Simulation summary

SiO2(101) (α-cristobalite, 4.9 single SiOH/nm²), reaction O-H* + MoCl5 → O-MoCl4* + HCl at a full inhibitor layer of (dimethylamino)trimethylsilane (bound by SiMe3(NMe2) + H* → SiC3H9* + C2H7N; 2.5 per nm²), less one molecule per cell,, simulation cell cross-section 1.63 nm² by HSE06-D3(BJ)//r²SCAN+rVV10 (remark: not checked against measurements; an unconfirmed saddle) -> apparent activation energy relative to the separated reactants -0.27 eV, activation energy from the adsorbed state 0.64 eV, TS energy on the inhibited surface relative to that on the uninhibited surface, each at its best site 0.80 eV
a-HfO2 slab with 6.7 surface OH per nm², tetrakis(dimethylamido)hafnium adsorbed on a full inhibitor layer of (3-aminopropyl)triethoxysilane (bound by APTES + H* → SiC7H18NO2* + C2H6O; 1.7 per nm²), less one molecule per cell,, simulation cell cross-section 1.19 nm² by optB88-vdW//r²SCAN+rVV10 (remark: not checked against measurements; one patch of a glass that a learned potential made; the reference layer relaxed to a lower form) -> E_ads of the molecule (negative = bound) -1.63 eV